{"compound": "MgZr3C2", "space_group": "P63/mmc", "method": "PET-OMat-S (machine-learned potential)", "ΔEf [eV/atom]": -0.67}
{"compound": "CaPdBN", "space_group": "P4/nmm", "system": "under biaxial strain of +2% in the (110) plane", "method": "r2SCAN", "avg. in-plane stress (+ = tension) [GPa]": 5.510}
{"compound": "Be2Hf", "space_group": "P6/mmm", "system": "uniaxial strain ε = +2.25% along [11-20]", "method": "r2SCAN", "remark": "without LO-TO splitting", "highest phonon wavenumber at q = 0 (without LO–TO splitting) [cm-1]": 629}
{"compound": "V2Cu3Ni3", "space_group": "Pmmm", "system": "uniaxial strain ε = +2.4% along [010]", "method": "PBEsol", "average volume per atom [Å³/atom]": 11.6}